We ran GGA-PBEsol on the β-Ga2O3 (-312) twin boundary (remark: from thin grains and few k-points, so it can be tenths of an eV off; the two grains' band edges are offset, which narrows the gap; a lower structure may exist) and found that its highest occupied eigenvalue relative to the bulk VBM is -0.02 eV and its lowest unoccupied level relative to the bulk CBM is -0.08 eV.
We ran DFT-LDA on tetragonal (P42/nmc) Hf0.5Zr0.5O2 with B on 12.5% of the cation sites and compensating vacancies on 3.12% of the O sites (stress-free, one quasi-random Hf14Zr14B4O62 cell) (remark: the same calculation in r2SCAN+rVV10 missed its lab check; the tetragonal cell is distorted, and is tetragonal only on average) and found that its ΔE relative to the polar Pca2_1 phase is 51.4 meV per formula unit.
We ran RPBE on rescaled r2SCAN geometries on (111) cleavage of Au (Fm-3m) (cut between atomic planes 2.38 Å apart) (remark: not checked against measurements) and found that its ideal work of separation to form two surfaces relaxed with (1×1) periodicity is 1.045 J m⁻², its rigid decohesion energy (sum over both surfaces, no relaxation) is 1.053 J m⁻² and its maximum traction under rigid separation (estimated at the r2SCAN peak-traction opening) is 9.60 GPa.
We ran transition-state theory on rev-vdW-DF2//r2SCAN+rVV10 on the reaction N-H* + MoOF4 → N-MoF4(OH)* on AlN(0001) slab in which three of every four top aluminum atoms carry NH2 and the fourth carries NH3 (1.00 nm² cell, gas at 10 Pa) (remark: this method missed its lab check on sticking probabilities; a lower path may exist; includes a surface proton's move; other bonds change too; the polar slab has an unscreened field; with estimated vibrations) and found that its log10(k/s⁻¹) from the adsorbed state at 250 °C is 7.2.